Calculated properties

* Ti2Ta5Nb (space group I4/mmm), neutral Nb-on-Ti antisite, 32-atom cell, from the pure elements: DFT-HSE06 (remark: doubtful: it includes the strain energy of another functional's geometry) E_form -0.40 eV
* AlF7MgNa2 (space group Imma), neutral F monovacancy (V(F)) (next to 2 Mg), 44-atom cell, from the pure elements: r²SCAN+rVV10 E_form 7.09 eV
* Cd3InAlO6 (space group R3m), neutral H interstitial, 33-atom cell, from the pure elements: r²SCAN-L (remark: doubtful: it includes the strain energy of another functional's geometry) E_form -0.09 eV
* AuCuGe2La (space group I-4m2), neutral Cu monovacancy (V(Cu)), 25-atom cell, from the pure elements: DFT-HSE06 (remark: doubtful: it includes the strain energy of another functional's geometry) E_form 0.84 eV
* Ag4AlIn3Sr2 (space group P-4m2), neutral Sr monovacancy (V(Sr)), 30-atom cell, from the pure elements: DFT-HSE06 (remark: doubtful: it includes the strain energy of another functional's geometry) E_form 2.80 eV
* Mn2O6Ti (space group P-31m), neutral Mn monovacancy (V(Mn)), 27-atom cell, from the pure elements: DFT-PBEsol (remark: not the ground state) E_form 7.26 eV
* HfO6SnSr2 (space group P21/c), neutral Sn antisite on the Sr site (Sn(Sr)), 40-atom cell, from the pure elements: MACE-MPA-0 (machine-learned potential) E_form 4.43 eV
* GaLa5Te8 (space group I-4), neutral Te monovacancy (V(Te)) (site 1 of 2), 28-atom cell, from the pure elements: DFT-HSE06 (remark: doubtful: it includes the strain energy of another functional's geometry) E_form 3.31 eV
* ZrTi4NbN6 (space group P2/m), neutral Nb-on-Ti antisite (site 1 of 2), 24-atom cell, from the pure elements: DFT-PBEsol E_form 1.31 eV
* Cd2HgTe4Zn (space group Pm), neutral Hg antisite on the Te site (Hg(Te)) (next to 1 Cd, 1 Hg and 2 Zn), 32-atom cell, from the pure elements: SG4 (remark: doubtful: it includes the strain energy of another functional's geometry) E_form 2.00 eV
* Bi9CaLa2 (space group P4/mmm), neutral La monovacancy (V(La)), 24-atom cell, from the pure elements: PET-OMAD-S (machine-learned potential) (remark: doubtful: it relaxed to a cell whose proportions differ from the given one's by over 8%) E_form 2.14 eV
* Mo3Ta13 (space group Amm2), neutral Ta monovacancy (V(Ta)) (site 5 of 7), 32-atom cell, Ta-rich: r²SCAN+SOC (remark: doubtful: it includes the strain energy of another functional's geometry) E_form 3.68 eV
* C7Hf5Ti2 (space group P-1), neutral Hf monovacancy (V(Hf)) (site 3 of 3), 42-atom cell, from the pure elements: vdW-DF3-opt2 (remark: doubtful: it includes the strain energy of another functional's geometry) E_form 9.22 eV
* BaSr2Ag6 (space group P6/mmm), neutral Ag interstitial, 27-atom cell, from the pure elements: DFT-PBEsol E_form 0.48 eV
* Al3GaHf2 (space group R-3m), neutral Al antisite on the Ga site (Al(Ga)), 24-atom cell, from the pure elements: rev-vdW-DF2 (remark: doubtful: it includes the strain energy of another functional's geometry) E_form -0.02 eV
* Al3InN3P (space group Pm), neutral Al monovacancy (V(Al)) (site 1 of 3), 32-atom cell, from the pure elements: DFT-r2SCAN E_form 6.37 eV
* CdHg3S2Te2 (space group Amm2), neutral Te monovacancy (V(Te)) (next to 4 Hg), 32-atom cell, from the pure elements: DFT-PBEsol E_form 1.43 eV
* YCuS2 (space group P21/c), neutral Cu vacancy, 32-atom cell, from the pure elements: r²SCAN+rVV10 E_form 0.65 eV
* B2CCaPt2 (space group I4/mmm), neutral C antisite on the B site (C(B)), 30-atom cell, from the pure elements: DFT-r2SCAN E_form 2.13 eV
* MgTaRu2 (space group Fm-3m), neutral Mg-on-Ru antisite, 32-atom cell, from the pure elements: SevenNet-0 (machine-learned potential) E_form 1.43 eV
* La2PdSi3 (space group Fmmm), neutral Si antisite on the Pd site (Si(Pd)), 24-atom cell, from the pure elements: TM (remark: doubtful: it includes the strain energy of another functional's geometry) E_form 0.85 eV
* Fe5Co3B8 (space group Pm), neutral Co vacancy (site 2 of 3), 32-atom cell, from the pure elements: r²SCAN+rVV10 (remark: doubtful: it includes the strain energy of another functional's geometry) E_form 1.62 eV
* Al5RhY (space group P4/mmm), neutral Al antisite on the Y site (Al(Y)), 56-atom cell, from the pure elements: mBEEF (remark: doubtful: it includes the strain energy of another functional's geometry) E_form 3.12 eV
* Ge4SeTe3 (space group Cm), neutral Te monovacancy (V(Te)) (site 2 of 2), 24-atom cell, from the pure elements: WC (remark: doubtful: it includes the strain energy of another functional's geometry) E_form 2.46 eV